Simulation summary

C solute occupying an interstice in the Σ9 (114)/[1-10] symmetric tilt GB of bcc W, GB coverage: 1 C/(0.21 nm²), loading: tension along the GB normal, T: 0 K, lateral lattice: fixed, bicrystal: 34 sites, min. width: 4.5 Å, GB spacing: 13 Å, strain reference: clean bicrystal length by DFT-r2SCAN -> distance between the C-W neighbours that the load stretches most (at 0% strain) 2.27 Å, r$_{void}$ (largest void, to the closest nucleus) at 0% applied strain 1.9 Å